* Al<sub>2</sub>MgO<sub>4</sub> (R3m), ε_[11-20] = -1.2%, uniaxial: HSE06 calculated band gap 6.68 eV
* AuBiTe (C2/c), +2.4% biaxial strain in the (001) plane: PBEsol (remark: doubtful: it relaxed to a cell whose proportions differ from the given one's by over 8%) energy relative to the unstrained cell 7.848 meV/atom, mean in-plane stress, positive in tension 2.034 GPa
* ordered In<sub>0.25</sub>Ga<sub>0.5</sub>Al<sub>0.25</sub>As (I-4): N12-SX calculated band gap 1.57 eV
* GeSi7C2 (R3m), -1% biaxial strain in the (11-20) plane: r²SCAN lattice constant a 3.551 Å, lattice constant c 44.04 Å, density 3.014 g/cm³, mean distance to the nearest neighbour 2.107 Å, shortest distance from Ge to its first shell of neighbours 1.983 Å, longest distance from Ge to its first shell of neighbours 2.152 Å